First-principles data

hexagonal AlN (space group #186), I_1 stacking fault on (0001), under 3% tensile strain along the plane's normal, counting the work against that constant stress by PBEsol on r2SCAN geometries (remark: not checked against measurements) → fault energy 64.2 mJ/m²
cubic BeTe (space group #216), antiphase boundary with (110) as its boundary plane by r2SCAN (remark: not checked against measurements) → fault energy 1906 mJ/m²
hexagonal SiC (space group #186), (10-10) inversion domain boundary with the Holt structure, after sliding sideways from the ideal structure by HSE06 on r2SCAN geometries (remark: not checked against measurements) → fault energy 2038 mJ/m²
cubic C (space group #227), (111) coherent twin boundary, with 10×10²⁰ free holes per cm³ by LDA on r2SCAN geometries (remark: not checked against measurements) → fault energy 106 mJ/m²
deformation stacking fault I2 on the (0001) basal plane of a random hexagonal close-packed Ti0.5Zr0.5 alloy, without segregation by RPBE on r2SCAN geometries (remark: the same calculation in r2SCAN missed its lab check) → fault energy 217 mJ/m²
hexagonal Ru (space group #194), (10-11) coherent twin boundary by r2SCAN (remark: not checked against measurements) → fault energy 589 mJ/m²
Rh (space group Fm-3m), coherent twin boundary on (111), under 2% tensile biaxial strain in the plane by RPBE on r2SCAN geometries (remark: not checked against measurements) → fault energy 73.7 mJ/m²
cubic GaP (space group #216), (111) coherent twin boundary, a rotation twin, under 2% tensile biaxial strain in the plane by LDA on r2SCAN geometries (remark: not checked against measurements) → fault energy 26.7 mJ/m²
hexagonal GaN (space group #186), IDB* configuration of the (10-10) inversion domain boundary, with 2×10²⁰ free electrons per cm³ by r2SCAN (remark: not checked against measurements) → fault energy 324 mJ/m²
BN (space group F-43m), intrinsic stacking fault on (111), with 2×10²⁰ free holes per cm³ by PBEsol on r2SCAN geometries (remark: not checked against measurements) → fault energy 176 mJ/m²
the intrinsic stacking fault on (111) in a random fcc Cu0.833Ni0.167 alloy, without segregation by RPBE on r2SCAN geometries (remark: the same calculation in r2SCAN missed its lab check) → fault energy 56.6 mJ/m²
I2 stacking fault on (0001) in a random wurtzite Al0.917B0.083N alloy, without segregation by HSE06 on r2SCAN geometries (remark: the same calculation in r2SCAN missed its lab check) → fault energy 220 mJ/m²
cubic Si (space group #227), (111) coherent twin boundary, under 3% compressive strain along the plane's normal, counting the work against that constant stress by r2SCAN (remark: not checked against measurements) → fault energy 32.8 mJ/m²
cubic Pt (space group #225), ISF lying in the (111) plane, under 2% compressive biaxial strain in the plane by LDA on r2SCAN geometries (remark: not checked against measurements) → fault energy 248 mJ/m²
intrinsic stacking fault on (111) in a random diamond-cubic Si0.833Sn0.167 alloy, without segregation by r2SCAN (remark: this method missed its lab check) → fault energy 44.2 mJ/m²
cubic AlP (space group #216), (111) coherent twin boundary, a rotation twin by r2SCAN with an RPA correction (remark: not checked against measurements) → fault energy 12.2 mJ/m²